First-principles data

| compound | symmetry | case | theory | E_form [eV per atom] |
|---|---|---|---|---|
| KAlGeO4 | No. 173 | - | r2SCAN meta-GGA | -2.47 |
| NaFeSiF7 | Imma | - | r2SCAN meta-GGA | -3.05 |
| LiInS2 | No. 155 | - | GGA-PBE | -0.87 |
| SrPd2AuSb | No. 129 | - | r2SCAN meta-GGA | -0.68 |
| Li2YScO4 | No. 13 | - | r2SCAN meta-GGA | -3.18 |
| Ti3Zn2 | I4/mmm | - | GGA-PBE | -0.18 |
| Ce3B10C4 | No. 38 | - | r2SCAN meta-GGA | -0.49 |
| PaO | No. 225 | spin polarization neglected | r2SCAN meta-GGA | -2.56 |
| YTiS3 | No. 63 | - | r2SCAN meta-GGA | -1.98 |
| Cs2Co2O5 | No. 160 | - | r2SCAN+U | -1.20 |
| K3Fe4S6 | No. 42 | - | r2SCAN meta-GGA | -0.94 |
| K2LiFe3Se4 | No. 12 | - | r2SCAN meta-GGA | -0.90 |